In$_{2}$SbN (space group P$\bar{4}$m2) was studied in LDA (remark: doubtful: the cell and its end members may not have kept one structure), where its ΔE$_{mix}$ vs. F$\bar{4}$3m InSb and F$\bar{4}$3m InN equals 316.6 meV/atom.
Within HSE06, CsLiTe (space group P4/nmm) is found to have a calculated bandgap energy of 3.1 eV.